Zr2W2N3 (C2/m), -1.6% uniaxial strain along [100] by DFT (r2SCAN) -> theoretical band gap 0.0 eV
Mg5Ru4In (P4/mmm) by DFT (PBEsol) -> theoretical band gap 0.0 eV